{"formula": "Ru substituting for Al at the Al₃Sc(111)/N-terminated WC-type TaN(0001) coincidence interface", "case": "one impurity atom per 0.87 nm², near-coincidence match of 1:4 surface cells, in-plane rotation 0°, misfit accommodated by straining TaN -1.6% and -1.6%", "xc": "RPBE", "remark": "not checked against measurements; an idealized interface, with no sites tried inside the TaN", "segregation energy from a substitutional site in bulk Al3Sc (negative if bound) (most stable site) [eV]": -0.18}